Computed values

Crystal & Space group & System & Theory & Remark & Result & expt. \\
\hline
θ-TaN & P-6m2 & (11-20) surface, 5.9 Å film & PBE & - & work function 4.38 eV & TaN (phase not stated): work function 4.3 eV (film, approximate, gate metal) \\
LaB₄C₂ & Amm2 & Hf_La center, substituted fraction x = 1/4 & PBE & - & lattice constant a 3.929 Å; lattice constant b 5.947 Å; lattice constant c 5.711 Å; mean distance from the doped site to its 24 nearest neighbours 2.998 Å; change in volume per atom -1.235 % & - \\
MoGeSi & Fdd2 & (010) slab, film thickness 4.4 Å & r2SCAN & - & work function 4.34 eV & - \\
LaCoSi & P4/nmm & (100) surface, 4.0 Å film & optB86b-vdW & - & electron affinity 3.09 eV & - \\
ReCrO₆ & - & 2D sheet & PBE & - & density of states within about 0.4 eV of the Fermi level 0.218 states/eV per atom; spin polarisation near the Fermi level 12.38 %; largest spin moment on one atom 0.208 μB & - \\
RbW₂O₆ & Fd3̄m & - & PET-OMAD-S (machine-learned potential) & - & volume 15.3 Å³/atom & - \\
CrMnTe2 & P4/mmm & - & PBE & - & density of states within about 0.2 eV of the Fermi level 0.511 states/eV per atom; mean Fermi velocity 5.738 10⁵ m/s; spin polarisation near the Fermi level 21.64 %; largest spin moment on one atom 4.031 μB & - \\
Hf₂Ti₆CN₇ & I4/mmm & Pb_Ti center (next to 1 C and 5 N), substituted fraction x = 1/12 & PBEsol & - & lattice constant a 6.173 Å; lattice constant c 8.766 Å; mean distance from the doped site to its 6 nearest neighbours 2.345 Å; change in volume per atom 4.350 % & - \\
MgZnO2 & P3m1 & (11-20) surface, 8.2 Å film & LDA & doubtful: it includes the strain energy of another functional's geometry & surface energy 1.55 J/m2 & - \\
W2Se3Te & Pmc21 & - & HSE06@PBE & - & calculated smallest direct gap 1.372 eV & - \\
cadmium sulfide & P6₃mc & (101̄0) slab, film thickness 10.9 Å & WC & - & surface energy 0.51 J/m2 & - \\
Li7Sn2 & Cmmm & - & RPBE & - & density of states within about 0.4 eV of the Fermi level 0.167 states/eV per atom & - \\